{"compound": "bare a-Al2O3", "system": "surface Al atom (bonded to 3 O, and to C of the adsorbate; 0.2 Å below the adsorbate-free surface's top heavy atom) beside reacted AlMe2Cl (split into C2H6Al (on Al and O) and Cl (on Al)), coverage = 0.90/nm2", "method": "PBEsol ΔSCF on r2SCAN+rVV10 geometries", "remark": "its lab check passed, but had no case like this; one small patch, and a learned potential made the glass; its calibration, in a metal, may not carry over; other products may be lower", "Al 2p3/2 XPS peak position on a binding-energy scale zeroed at the adsorbate-free surface's vacuum level and calibrated with one measured line [eV]": 80.12}